## Sr2ZnO2Br2 (I4/mmm)
HSE results
computed electronic band gap: 3.2 eV

## Sc2V4Ge3C3 (C2/c)
r²SCAN results
dNN(V–C): 2.01 Å
dNN(Sc–C): 2.27 Å
dNN(V–Ge): 2.66 Å

## NiC2N4H2 (Pnnm)
HSE results
computed electronic band gap: 3.9 eV

## Sc3Pd4Zn (R-3m)
r²SCAN results
EFG tensor eigenvalue Vzz for Zn: -0.30 ×10²¹ V/m²
Zn-site field-gradient asymmetry parameter: 0.00
Zn quadrupolar coupling constant CQ (absolute value): 0.877 MHz
highest Zn NQR frequency: 0.263 MHz

## C28H24Co2N6O12 (P-1)
r2SCAN+rVV10 results
mean Bader effective charge QB of N: -1.31 e
mean Bader effective charge QB of H: 0.28 e
mean Bader effective charge QB of Co: 1.32 e
mean Bader effective charge QB of C: 0.47 e
mean Bader effective charge QB of O: -1.24 e

## Y2HfO5 (Pnma)
r²SCAN results
4d-projected electron count per Y site in the occupied bands: 1.1
Y 4d-band center vs. VBM (occupied states): -2.20 eV
5d-projected electron count per Hf site in the occupied bands: 1.7
Hf 5d-band center vs. VBM (occupied states): -2.99 eV
2p-projected electron count per O site in the occupied bands: 4.9
O 2p-band center vs. VBM (occupied states): -1.74 eV

## Zn2Ga3Al (P21/m)
r²SCAN results
volume per atom: 18 Å3/atom

## Cr3Rh3Ir2 (Immm)
r²SCAN results
magnetic moment on the iridium atom: -0.40 μB

## BaCa6O(PO4)4 (R-3m)
r2SCAN shifted to the HSE06 gap results
real part of the refractive index at 589 nm with the electric field perpendicular to c: 1.70
refractive index along the c axis at 589 nm: 1.69

## LiCeF5 (I41/a)
r²SCAN results
elastic tensor component C16: -1.0 GPa

## MoRuRhPt (Pmmm)
r²SCAN results
CIE L*: 87
a* value: 0.00
b*: -1
CIELAB chroma C*: 1

## Cs2UCl4F2 (P-1)
r2SCAN+U results
magnetic moment per atom: 0.2 Bohr magnetons per atom

## AlMoO3 (P21/m)
r2SCAN+U results
density-of-states mass of conduction electrons: 0.81 m_e
effective density of states in the conduction band at 300 K: 1.8e+19 per cm³
energy separation to the next conduction band of the same spin: 0.06 eV
hole mass: 4.7 m_e
mh* (DOS): 6.6 m_e
NV (300 K): 4.2e+20 per cm³

## CrIr3 (P63/mmc)
r²SCAN results
plasma frequency: 6.32 eV
root-mean-square Fermi velocity: 5.78 ×10⁵ m/s
electrical resistivity times electron MFP: 7.49 ×10⁻¹⁶ Ω m²
min. plasma freq.: 5.99 eV
largest intraband plasma frequency: 6.95 eV
ρλ product along the best axis: 6.08 ×10⁻¹⁶ Ω m²

## Y2IrSn6 (Cmmm)
r²SCAN results
small-sphere absorption in water over the 400–700 nm range: 15 μm²/μm³
small-sphere absorption in water over the 700–1350 nm range: 6.5 μm²/μm³

## NaAgS2O3·H2O (Pc)
r²SCAN results
elastic tensor component C46: -0.2 GPa

## LiLa2AgO2S2 (P-4m2)
r²SCAN results
mean Bader effective charge QB of Li: 0.88 e
mean Bader effective charge QB of Ag: 0.18 e
mean Bader effective charge QB of La: 2.07 e
mean Bader effective charge QB of O: -1.34 e
mean Bader effective charge QB of S: -1.26 e

## Y2PdAg3 (Pmm2)
r²SCAN results
g(EF): 0.66 per eV per atom

## Ti4NbB6 (Cmmm)
r²SCAN results
volume per atom: 10 Å3/atom

## RbAc(SeO3)2 (Cc)
r²SCAN results
4p-projected electron count per Rb site in the occupied bands: 6.0
Rb 4p-band center vs. VBM (occupied states): -8.69 eV
6d-projected electron count per Ac site in the occupied bands: 1.0
Ac 6d-band center vs. VBM (occupied states): -3.00 eV
5f-projected electron count per Ac site in the occupied bands: 0.4
Ac 5f-band center vs. VBM (occupied states): -2.46 eV

## SrPdNpO6 (P-31c)
HSE results
computed electronic band gap: 3.0 eV

## RbBeH3 (P21/c)
r²SCAN results
EFG tensor eigenvalue Vzz for Rb: -2.52 ×10²¹ V/m²
Rb-site field-gradient asymmetry parameter: 0.08
Rb quadrupolar coupling constant CQ (absolute value): 8.13 MHz
highest Rb NQR frequency: 4.07 MHz
EFG tensor eigenvalue Vzz for Be: 0.67 ×10²¹ V/m²
Be-site field-gradient asymmetry parameter: 0.50

## Cu2FeIrO4 (P-3m1)
r2SCAN+U shifted to the HSE06 gap results
computed absorption onset energy minus bandgap: 0.02 eV
direct-transition absorption onset at α = 10 × 10⁴ cm⁻¹: 2.00 eV
α at 589 nm (direct transitions only): 7.3 per μm
ideal solar cell efficiency for a 0.5 μm thick absorber with direct absorption only: 29.2 %

## SnP7 (P21/c)
r²SCAN results
closest P–P contact distance: 2.20 Å
dNN(Sn–P): 2.73 Å